Simulation summary

We ran r2SCAN on alpha-sodium metaaluminate (No. 166) and found that its orientation-averaged phonon thermal conductivity at 300 K is 22.88 W/m·K, its lattice thermal conductivity perpendicular to the c axis at 300 K is 27.93 W/m·K, its κL along the c axis at 300 K is 12.77 W/m·K and its average lattice thermal conductivity of the isotopically pure crystal at 300 K is 22.90 W/m·K.